{"compound": "hafnium niobium selenide HfNb2Se6", "space_group": "C2/m, no. 12", "system": "atomically thin sheet, 2 layers", "method": "rev-vdW-DF2", "electron work function [eV]": 5.3}
{"compound": "Ti-Ta-W compound TiTaW", "space_group": "P3m1, no. 156", "system": "(11-20) facet, 9.0 Å film", "method": "HSE12s", "electron work function [eV]": 4.8}